Simulation summary

At the r2SCAN level, a Ga atom (neighbours O at 1.86, 1.92, 1.95, 2.01 and 2.10 Å; nearest metal Ga at 3.01 Å; 4.83 Å from the defect) at an O vacancy holding one H (charge 0; as H on metal; the missing O was bonded to 1 In, 1 Ga and 2 Zn; nearest metals Zn at 1.7 Å, In at 2.1 Å, Ga at 2.3 Å, Zn at 2.4 Å and In at 3.4 Å) in InGaZnO4 quenched into the amorphous state at 270 K ps⁻¹ (remark: not checked against measurements; a learned potential made the glass; it may ionize in a larger cell; this method's Ga and In couplings were 30 to 70% too small in two measured radicals; the isotropic part lacks core polarization; this form is never the stable one in HSE06) shows an isotropic ⁶⁹Ga hyperfine interaction A_iso of 96.1 MHz, a smallest-magnitude principal value of the ⁶⁹Ga hyperfine tensor of 94.3 MHz, a ⁶⁹Ga HFC tensor principal value of intermediate magnitude of 94.6 MHz and a largest-magnitude ⁶⁹Ga A-tensor principal component of 99.4 MHz.

At the HSE06 on r²SCAN geometries level, a Ga atom (neighbours O at 1.78, 1.79 and 1.94 Å; nearest metal Ga at 2.70 Å; 1.83 Å from the defect) with the most spin in its sphere at an O vacancy holding one H (charge 0; as H on metal; the missing O was bonded to 3 Ga; nearest metals Ga at 1.1 Å, Ga at 1.8 Å, Ga at 3.0 Å, Ga at 3.5 Å and Ga at 3.7 Å) in glassy Ga2O3 (remark: not checked against measurements; a learned potential made the glass; this method's Ga and In couplings were 30 to 70% too small in two measured radicals; the isotropic part lacks core polarization; this form is never the stable one in HSE06) shows an isotropic ⁶⁹Ga hyperfine interaction A_iso of 1015 MHz, a smallest-magnitude principal value of the ⁶⁹Ga hyperfine tensor of 950 MHz, a ⁶⁹Ga HFC tensor principal value of intermediate magnitude of 958 MHz and a largest-magnitude ⁶⁹Ga A-tensor principal component of 1138 MHz.